Simulation summary

monoclinic Pb$_{2}$HgO$_{2}$I$_{2}$ (C2/m, No. 12) by r²SCAN+rVV10 shifted to the HSE06 gap => refractive index at long wavelengths 2.49, electronic permittivity 6.19, refractive index at 589 nm 2.65, birefringence at long wavelengths 0.192, birefringence at 589 nm 0.245, Abbe number 11
hexagonal Cs$_{4}$RbNaBi$_{2}$ (P$\bar{6}$m2, No. 187) by r²SCAN+rVV10 shifted to the HSE06 gap => refractive index at long wavelengths 2.81, electronic permittivity 7.87, refractive index at 589 nm 2.91, birefringence at long wavelengths 0.049, birefringence at 589 nm 0.730, onset of direct absorption at 1 per μm 0.81 eV
KNpO4 (P21/c) by r²SCAN shifted to the HSE06 gap + spin-orbit coupling => refractive index at long wavelengths 1.97, electronic permittivity 3.88, refractive index at 589 nm 2.05, birefringence at long wavelengths 0.123, birefringence at 589 nm 0.164, Abbe number 13
tavorite-type LiV(PO$_{4}$)F by r²SCAN+U shifted to the HSE06 gap => refractive index at long wavelengths 1.70, electronic permittivity 2.88, refractive index at 589 nm 1.72, birefringence at long wavelengths 0.100, birefringence at 589 nm 0.111, Abbe number 34
orthorhombic AgTiF$_{5}$ (Immm, No. 71) by r²SCAN shifted to the HSE06 gap => refractive index at long wavelengths 1.64, electronic permittivity 2.70, refractive index at 589 nm 1.69, birefringence at long wavelengths 0.158, birefringence at 589 nm 0.201, Abbe number 16
triclinic ZnMnP$_{2}$O$_{7}$ (P$\bar{1}$, No. 2) by r²SCAN+U shifted to the HSE06 gap => refractive index at long wavelengths 1.70, electronic permittivity 2.89, refractive index at 589 nm 1.71, birefringence at long wavelengths 0.025, birefringence at 589 nm 0.025, Abbe number 70
monoclinic Mg$_{3}$SeS$_{2}$ (Cc, No. 9) by r²SCAN shifted to the HSE06 gap => refractive index at long wavelengths 2.01, electronic permittivity 4.05, refractive index at 589 nm 2.08, birefringence at long wavelengths 0.000, birefringence at 589 nm 0.001, Abbe number 22
triclinic C$_{10}$H$_{10}$Cl$_{6}$N$_{2}$O$_{2}$U (P$\bar{1}$, No. 2) by r²SCAN shifted to the HSE06 gap + spin-orbit coupling => refractive index at long wavelengths 1.73, electronic permittivity 2.98, refractive index at 589 nm 1.76, birefringence at long wavelengths 0.258, birefringence at 589 nm 0.280, Abbe number 31